{"formula": "Fd-3m silicon host with germanium impurities at 3.12% occupancy of the Si site (1.5×10²¹ cm⁻³)", "case": "periodic array of neutral dopants, at the undoped r2SCAN lattice, no spin-orbit coupling", "xc": "TASK on r²SCAN geometries", "remark": "not checked against measurements", "impurity potential seen by electrons 0.13 eV from EC at a crystal momentum transfer of 1.15 Å⁻¹ (rms matrix element × V_cell) [eV Å³]": 15}
{"formula": "polar orthorhombic (Pca21) HfO2 with Y on 6.25% of the cation sites and Nb on 6.25% of the cation sites", "case": "(001) film at 0% biaxial strain, one quasi-random Hf28Y2Nb2O64 cell", "xc": "r²SCAN+rVV10", "remark": "not checked against measurements", "average low-frequency dielectric constant at constant strain": 22.2, "κ along the surface normal of the film (static, fixed strain)": 22.6, "one third of the trace of the optical dielectric tensor": 4.81, "static k value along the long a-axis at fixed strain": 19.7, "ε22^S (static)": 24.2, "εcc(0) at fixed strain, c being the polar axis": 22.6}
{"formula": "one H atom captured in an O vacancy in a-InGaZnO_x (In:Ga:Zn = 3:1:2)", "xc": "DD-PBE0", "remark": "a learned potential made the glass; not checked against measurements; leaves out levels buried in the valence band; some of its traps are shallow in r2SCAN, and may ionise in a larger cell", "scatter (standard deviation) over sites of the occupied Kohn-Sham defect level, q = -1 [eV]": 0.40}
{"formula": "the gas-phase reaction TaO(NEtMe)3 → TaO(NEtMe)2 + NEtMe", "xc": "CCSD(T)//PBE0-D3(BJ)", "remark": "not checked against measurements", "BDE at 298 K [kJ mol⁻¹]": 385.4}
{"formula": "Ti(N(CH3)2)2(NH2)Cp adsorbed on N/Ti-terminated TiN(100)", "xc": "r²SCAN+rVV10//rev-vdW-DF2", "remark": "the same calculation in rev-vdW-DF2 missed its lab check; some starts fell apart, so it may be short-lived", "formation energy relative to Ti(s), CH4(g), NH3(g) and H2(g) [eV]": 5.82}
{"formula": "the gas-phase dissociative ionization e⁻ + BH2I → BHI + H⁺ + 2 e⁻", "xc": "ωB97M-V//ωB97X-D3(BJ)", "remark": "not checked against measurements", "thermochemical onset at 0 K [eV]": 17.92}
{"formula": "the gas-phase dissociation Y(vinyl)Cl2⁺ (rearranged) → Y(vinyl)Cl + Cl⁺", "xc": "ωB97M-V//ωB97X-D3(BJ)", "remark": "not checked against measurements", "reaction energy for dissociation at 0 K [eV]": 9.66}
{"formula": "4H-polytype SiC(0001) covered by H", "case": "reaction CH3(g) + H* → CH4(g) (abstraction by a radical) at a surface Si atom, 0.98 nm² cell", "xc": "r²SCAN+rVV10", "remark": "not checked against measurements", "adsorption energy before reaction (negative if bound) [eV]": -0.08, "E_rxn (separated products vs. separated reactants) [eV]": -0.76, "ΔE_rxn from the separated reactants to the adsorbed products, prior to desorption [eV]": -0.85, "desorption energy of the gaseous product [eV]": 0.09}
{"formula": "zinc-substituted zincblende AlN with a cation-site dopant fraction of 18.8% balanced by vacancies at 6.25% of the nitrogen positions", "case": "stress-free, one quasi-random Al39Zn9N45 cell", "xc": "r²SCAN", "remark": "the same calculation in HSE06 missed its lab check", "calculated electronic band gap (counting any defect levels) [eV]": 1.46}
{"formula": "gas-phase reaction Pd(PF3)4 → Pd(PF3)3 + PF3", "xc": "PBE0-D3(BJ)", "r(Pd-P), leaving ligand, reactant geometry [Å]": 2.268, "sum of Wiberg-Mayer bond orders to the leaving ligand": 0.48, "relaxed force constant of the bond that breaks [N/m]": 136, "QTAIM charge of the leaving ligand in the reactant [e]": 0.06, "De to unrelaxed fragments [kJ mol⁻¹]": 130}
{"formula": "polar o-phase (Pca21) Hf0.5Zr0.5O2 (110) film with 8 layers of metal ions and vacuum on both sides", "case": "polar axis c, Hf and Zr in alternate planes, at -1.5% biaxial strain, bare", "xc": "r²SCAN+rVV10", "remark": "not checked against measurements", "xx component of the bulk stress tensor at equal strain (x along the 4.99 Å in-plane cell vector, positive for tension) [GPa]": -6.63, "bulk stress σyy at the same strain (y in-plane and perpendicular to the 4.99 Å cell edge, tension positive) [GPa]": -7.35, "bulk shear stress magnitude τ at the same strain (in-plane, along the 4.99 Å cell edge) [GPa]": 0.02, "surface stress f along the 4.99 Å cell axis (f > 0 for tension) [N/m]": -2.88, "surface stress perpendicular to the 4.99 Å cell edge (tensile positive) [N/m]": 0.89, "magnitude of the surface stress fxy (x along the 4.99 Å cell edge) [N/m]": 0.02}
{"formula": "perovskite SrTiO3 with 1 Y and 1 Ta both substituting for Ti per 8 formula units", "case": "lowest arrangement found, stress-free, space group P1, pseudocubic axes a ≤ b ≤ c", "xc": "PBEsol", "remark": "not checked against measurements; the cell is polar, so this may be a frozen ferroelectric's response; omits the quantum motion that keeps real SrTiO3 non-polar; includes local shifts around the defects", "P_ionic from formal oxidation states [μC/cm²]": 23.9}
{"formula": "hydroxylated α-cristobalite SiO2(101) (single silanols, 4.9 OH/nm²)", "case": "surface O atom (bonded to Si, and to Si of the adsorbate; 0.1 Å above the adsorbate-free surface's top heavy atom) beside the adsorbed product of the step O-SiH(NMe2)2* + H → O-Si(NMe2)2* + H2 (earlier: SiH(NMe2)3 binds at O-H and loses NMe2 as HNMe2), coverage 0.61 per nm²", "xc": "HSE06 ΔSCF on r²SCAN+rVV10 geometries", "remark": "its lab check passed, but had no case like this; the product may have lower forms", "O 1s BE (vs. E_vac of the adsorbate-free surface, one-point calibration to experiment) [eV]": 537.62, "binding energy offset of the oxygen 1s photoemission peak from the substrate's own peak [eV]": -0.33}
{"formula": "interstitial carbon near the 4H-SiC(1-100)/SiO2 interface", "case": "0.9 Å into the 4H-SiC from interface 1, bonded to 3 C at charge +2, bonded to 3 C + 1 Si at charge -4", "xc": "HISS", "remark": "one site in one model; a metastable level in HSE06; includes a wider rearrangement of the stack; the defect moves or rebonds away from this site; not converged with the cell's size; an unsure charge correction; the same calculation in HSE06 missed its lab check", "(-1/-2) charge transition level above the VBM of 4H-SiC [eV]": 1.90}
{"formula": "zinc", "sg": "P63/mmc, hexagonal", "case": "shear displacement of 1/3[-1-123] across the (11-22) slip plane", "xc": "PBEsol on r²SCAN geometries", "remark": "not checked against measurements", "unstable stacking fault energy γ_usf with in-plane relaxation also allowed [mJ/m²]": 511}
{"formula": "Si0.5Ge0.5(100) passivated with OH on the Si end and H on the Ge end of every dimer, switching sides from one dimer to the next in the row", "case": "Si atom (in C3H9Si; bonded to 3 C, and to O of the surface) of the adsorbed product of the step O-H* + SiMe3(NMe2) → O-SiMe3* + HNMe2, coverage 0.82 per nm²", "xc": "r²SCAN ΔSCF on r²SCAN+rVV10 geometries", "remark": "not checked against measurements; one random arrangement of the alloy; the product may have lower forms", "Si 2p3/2 BE shift relative to gas-phase TMSDMA (Si bonded to N and 3 C) [eV]": -0.34, "initial-state part of the Si 2p3/2 shift (relative to Si bonded to N and 3 C in gaseous SiMe3(NMe2)) [eV]": 0.90, "final-state (screening) part of the Si 2p3/2 shift (relative to Si bonded to N and 3 C in gaseous SiMe3(NMe2)) [eV]": -1.24}